[r2SCAN meta-GGA] C [No. 227], substitutional zirconium atom, charge-neutral: distance from Zr to C (the 3 nearest C) = 1.89 Å, stretching force constant between Zr and C (the 3 nearest C) = 34.2 eV/Å², distance from Zr to C (the 4th nearest C) = 2.11 Å, stretching force constant between Zr and C (the 4th nearest C) = 17.7 eV/Å²